[r2SCAN] rhombohedral Gd3AmZr4O14 in R-3m, No. 166: hole mass (in the ab plane) = 44 m_e, hole mass (along c) = 11 m_e
[r2SCAN] tetragonal Li2SrCeF8 in I-4, No. 82: hole mass (in the ab plane) = 19 m_e, hole mass (along c) = 27 m_e
[r2SCAN+rVV10] C17H38N4O3 in P1: hole mass (at 12° from [011]) = 6.8 m_e, hole mass (at 12° from the normal to the bc plane) = 17 m_e
[r2SCAN] IrGeP in Pmn21: hole mass (along c) = 0.13 m_e, hole mass (along a) = 0.28 m_e, hole mass (along b) = 0.37 m_e
[r2SCAN+rVV10] tetragonal BaSr3Sb2O in I4mm, No. 107: hole mass (in the ab plane) = 0.25 m_e, hole mass (along c) = 9.7 m_e
[r2SCAN+rVV10] C4H9CuNO3 in P21/c: hole mass (at 2° from c) = 19 m_e
[r2SCAN+rVV10] triclinic Cu3O2Cl2 in P-1, No. 2: hole mass (at 4° from a) = 1.2 m_e, hole mass (at 18° from [01−1]) = 8.5 m_e, hole mass (at 15° from the normal to the ab plane) = 49 m_e
[r2SCAN+rVV10] RbGdSe4 in P4/nbm: hole mass (in the ab plane) = 0.35 m_e
[r2SCAN] monoclinic TbMoO4F in P21/c, No. 14: hole mass (at 20° from [101]) = 2.3 m_e, hole mass (along b) = 3.0 m_e, hole mass (at 5° from [10−1]) = 26 m_e
[r2SCAN+rVV10] monoclinic Ag2CO2Br2 in C2/m, No. 12: hole mass (along a) = 1.3 m_e, hole mass (along b) = 3.3 m_e
[r2SCAN+U] monoclinic TlCr(SO4)2 in C2/m, No. 12: hole mass (along a) = 3.7 m_e, hole mass (along b) = 5.2 m_e
[r2SCAN] triclinic CaZrGeO5 in P-1, No. 2: hole mass (at 2° from c) = 0.68 m_e, hole mass (at 14° from the normal to the bc plane) = 9.9 m_e, hole mass (at 20° from b) = 17 m_e
[r2SCAN] orthorhombic LiSc2TaN4 in Fmm2, No. 42: hole mass (along a) = 0.62 m_e, hole mass (along c) = 0.64 m_e, hole mass (along b) = 41 m_e
[r2SCAN] Ba2TaN3 in Cmce: hole mass (along a) = 1.1 m_e, hole mass (along c) = 2.8 m_e, hole mass (along b) = 3.6 m_e
[r2SCAN] monoclinic Cu2Mg3(PO4)3 in C2/c, No. 15: hole mass (along c) = 1.1 m_e
[r2SCAN+U] trigonal BaNi2F6 in P-31m, No. 162: hole mass (in the ab plane) = 5.9 m_e, hole mass (along c) = 8.3 m_e